{"compound": "amorphous InGaZnO4 (cooled at 270 K/ps)", "system": "Ga atom (with a share of the trapped electrons; neighbours O at 1.85, 1.92 and 1.96 Å; nearest metal In at 2.76 Å; 1.69 Å from the defect) at an O vacancy (charge 0; the missing O was bonded to 1 In, 1 Ga and 2 Zn; nearest metals Ga at 1.7 Å, In at 1.8 Å, Zn at 2.5 Å, Zn at 2.6 Å and Ga at 3.4 Å)", "method": "LAK on r²SCAN geometries", "remark": "such values missed their lab check; a learned potential made the glass", "⁷¹Ga C_Q [MHz]": -21.0, "quadrupolar asymmetry parameter ηQ": 0.83}